Simulation summary

Q: What does r2SCAN give for FeZr3Sc (Pnma)?
A: The mean Bader basin volume (Sc) is 14.9 Å³, the mean Bader basin volume (Zr) is 22.9 Å³ and the mean Bader basin volume (Fe) is 23.1 Å³.

Task: estimate the r2SCAN result for AlGaCu2Ca (Imm2).
Answer: interband ε2 (3 eV) 8.9 and interband ε2 (5 eV) 5.7